Formula & System & Functional & Remark & Result \\
\hline
non-crystalline InGaZnO$_{4}$ formed by cooling at 3 kelvin per picosecond & Ga atom (neighbours O at 1.88, 1.91, 2.06 and 2.08 Å; H at 1.60 Å; nearest metal Ga at 3.05 Å; 1.58 Å from the defect) at an O vacancy holding two H (charge 0; as two H on metals; the missing O was bonded to 3 Ga; nearest metals Ga at 1.6 Å, Ga at 2.1 Å, Ga at 2.8 Å, Ga at 2.9 Å and Zn at 3.3 Å) & LAK ΔSCF on r2SCAN geometries & not checked against measurements; a learned potential made the glass; includes a lasting rearrangement of the glass & Ga 2p XPS binding energy shift vs. the mean over Ga atoms in the defect-free film 0.00 eV \\
α-cristobalite SiO2(101) with 4.9 single silanols per nm² & reaction O-H* + Ru(EtCp)2 → O-Ru(EtCp)* + EtCpH (Ru(EtCp)2 = bis(ethylcyclopentadienyl)ruthenium) at a full inhibitor layer of (dimethylamino)trimethylsilane (bound by SiMe3(NMe2) + H* → SiC3H9* + C2H7N; 2.5 per nm²), 1.63 nm² cell & rev-vdW-DF2//r2SCAN+rVV10 & not checked against measurements; a higher saddle may lie on the way & transition-state energy referenced to the reactants at infinite separation 3.21 eV; activation barrier from the adsorbed state 3.76 eV \\
bare W(110) & ordered monolayer of the carboxylic acid C7H6O2 (R-COOH → RCOO* + ½ H2, R = phenyl) & optB88-vdW on rev-vdW-DF2 geometries & this kind of calculation missed its lab check; at one density or more, a carboxylate has bent over, and binds through its carbon too & molecular areal density of lowest energy per molecule (candidates 3.54, 4.04 and 4.72) 4.72 molecules/nm² \\
wurtzite CoO(0001) with 5.7 bridging OH per nm² (a model of native cobalt oxide) & reaction [C5H7O2]* + Ru(tmm)(CO)3 → [C5H7O2]Ru(tmm)(CO)2* + CO (Ru(tmm)(CO)3 = tricarbonyl(trimethylenemethane)ruthenium) at a full inhibitor layer of acetylacetone (enol) (bound by Hacac + OH* → C5H7O2* + H2O; 2.8 per nm²), less one molecule per cell,, surface cell area 1.40 nm² & optB88-vdW//r2SCAN+rVV10 & not checked against measurements; a higher saddle may lie on the way; this method nearly closes the oxide's gap & transition-state energy referenced to the reactants at infinite separation 1.82 eV; activation barrier from the adsorbed state 2.60 eV \\
Si(110) surface with Cl termination & reaction SiCl2(g) + Cl* → SiCl3* (insertion in a surface bond) at a surface Si atom, 1.25 nm² supercell & transition-state theory on ωB97M-V//r2SCAN+rVV10 with a CCSD(T) cluster correction & not checked against measurements; includes the strain of a crowded layer & log10(rate/s⁻¹) per free site from the gas at 1 Torr, 400 °C -7.7; log10(rate/s⁻¹) per free site from the gas at 1 Torr, 600 °C -5.7; log10(rate/s⁻¹) per free site from the gas at 1 Torr, 800 °C -4.3; log10(rate/s⁻¹) per free site from the gas at 1 Torr, 1000 °C -3.4; lg(k/s⁻¹), adsorbed state → TS, at 400 °C 0.6; lg(k/s⁻¹), adsorbed state → TS, at 600 °C 3.0 \\
isolated neutral Fe–Hg diatomic system & lowest electronic state found, unrestricted calculation & scalar-relativistic r2SCAN & - & net number of unpaired spins at a separation of 0.9 Å 0.00; net number of unpaired spins at a separation of 1.1 Å 4; net number of unpaired spins at a separation of 1.2 Å 4; net number of unpaired spins at a separation of 1.3 Å 4; net number of unpaired spins at a separation of 1.4 Å 2; net number of unpaired spins at a separation of 1.6 Å 4 \\
CH$_{3}$ on the (10$\bar{1}$1) surface of ruthenium & - & rev-vdW-DF2 & - & ΔZPE of adsorption 0.08 eV; net Bader charge of the adsorbate -0.29 e; adsorption-induced work function change at a coverage of one adsorbate per 0.93 nm² -0.40 eV; top harmonic vibrational frequency of the adsorbed species 2820 cm^-1 \\
monoclinic hafnia & F substitutional on O neighboring a H interstitial, charge 0, on the O site with 3 Hf at 2.04 to 2.14 Å, atom: Hf with 1 H at 2.00 Å, 6 O at 2.08 to 2.24 Å and 1 F at 2.19 Å, 2.0 Å from the defect & r2SCAN ΔSCF & such values missed their lab check, which had only other elements; the frozen core may make Hf's shifts 10 to 20% too large & ΔE$_{B}$(Hf 4f) relative to the perfect crystal 0.00 eV; Hf 4f initial-state CLS vs. defect-free bulk 0.14 eV; final-state contribution to the Hf 4f core-level shift relative to the perfect crystal -0.14 eV \\
MoOCl$_{4}$/Si$_{2}$H$_{6}$ thermal ALD process for Mo on Mo(321) & doses: 10 Pa for 2 s then 100 Pa for 10 s, with 5 s purges & a mean-field microkinetic model on rev-vdW-DF2 (worse than guessing on published processes) & this model missed its lab check; every site acts as a step edge in the model; saturation is unsure, as dense layers rebuild the surface; no growth of Mo, with solid SiO2 favoured; that may be false, as this functional puts deposition too far uphill & net Mo GPC at 100 °C 0.00 atoms/nm²; net Mo GPC at 200 °C 0.00 atoms/nm²; net Mo GPC at 300 °C 0.00 atoms/nm²; net Mo GPC at 400 °C 0.00 atoms/nm² \\
substitutional Mo at one Te site next to a vacant Te site in the same Te plane of freestanding single-layer 2H-MoTe$_{2}$ & - & HSE06 & the defect holds the carrier little better than the perfect sheet does; such values missed their lab check & ε(−/2−) − E$_{v}$ 1.67 eV; E$_{c}$ − ε(−/2−) -0.10 eV; defect level ε(-1/-2) with respect to the vacuum level -3.55 eV \\
cleavage of hydrogen from surface-bound CH$_{3}$CHCH$_{2}$, with CH$_{2}$CHCH$_{2}$ and H both staying adsorbed, on CoSi$_{2}$(111) terminated by silicon & - & rev-vdW-DF2 & - & carbon-hydrogen distance in the activated complex (bond being broken) 1.45 Å; ν$_{imag}$ of the transition state (magnitude, slab frozen) 1012 cm^-1; net adsorbate charge at the transition state from Bader analysis -0.42 e; ZPE correction to the forward barrier -0.16 eV \\